Simulation summary

orthorhombic Sr$_{2}$PdO$_{4}$ (010) (space group Pbam, orthorhombic), 14.6 Å thick layer / r2SCAN+D3(BJ)-ATM / surface formation energy 1.7 J/m^2
monoclinic calcium orthovanadate (space group C2/m, monoclinic), lead at the calcium position (site 2 of 2), 1 out of 12 / hybrid DFT (HSE06) / substitutional energy 4.6 eV
Pb7Sn2 (space group P-31m) / WC / average DOS within approximately ±0.4 eV of the Fermi level 0.477 states/eV per atom
tetragonal Ti$_{3}$Fe$_{2}$Ga (110) (space group P4/mmm, tetragonal), 4.1 Å thick layer / DFT-PBEsol / calculated bandgap 0.0 eV
Ga5AlN4P2 (space group P3), Ge substituting for N (next to 1 Al and 3 Ga), 1 in 12 / DFT-PBEsol (remark: doubtful) / net μ$_{spin}$ per cell 0.370 Bohr magnetons / largest local magnetic moment (spin contribution) 0.061 Bohr magnetons
rhombohedral NaYTl$_{2}$Cl$_{6}$ (10$\bar{1}$0) (space group R$\bar{3}$, rhombohedral), 8.7 Å thick layer / HISS / calculated bandgap 5.1 eV
orthorhombic MgCu$_{2}$O$_{3}$ (space group Pmmn, orthorhombic), iron at the magnesium position, 1 out of 8 / DFT (r2SCAN) / a-axis lattice constant 4.013 Å / b 9.423 Å / c-axis lattice parameter 3.176 Å / average distance from the dopant site to its 6 nearest neighbors 2.052 Å / lattice volume change on a per-atom basis 0.505 %
In2AlPAs2 (space group I-4m2), (100) surface, 8.3 Å film / SCAN+rVV10 / E$_{vac}$ − E$_{VBM}$ 5.3 eV
orthorhombic Ti$_{3}$TaGe$_{2}$Si$_{6}$ (space group C222, orthorhombic), neutral vacant germanium site, vs. pure elements, 24 atoms/cell / MACE-MPA-0 (machine-learned potential) / defect formation energy 1.6 eV
TiS$_{2}$I$_{2}$, vanadium at the titanium position in a sheet, 1 out of 8 / hybrid DFT (HSE06) / electron affinity χ 4.6 eV
LiCdI3 (space group C2/m), sheet, 2 layers / r2SCAN-L / E$_{vac}$ − E$_{VBM}$ 6.5 eV
rhombohedral Ti$_{4}$WC$_{4}$N (space group R$\bar{3}$m, rhombohedral), sulfur at the nitrogen position, 1 out of 4 / DFT (r2SCAN) / substitutional energy 2.3 eV
Cu2GeS2Te (space group Imm2), (100) surface, 3.9 Å film / HSEsol / calculated bandgap 1.4 eV
TaNi$_{2}$Te$_{3}$, free-standing 2D crystal / WC / average DOS within approximately ±0.4 eV of the Fermi level 0.588 states/eV per atom
monoclinic MgZnSSe (space group Pm, monoclinic) / GW (G₀W₀@r2SCAN) / calculated bandgap 3.6 eV
orthorhombic GeSnC$_{3}$ (space group Imm2, orthorhombic) / DFT (r2SCAN) / average DOS within approximately ±0.4 eV of the Fermi level 0.125 states/eV per atom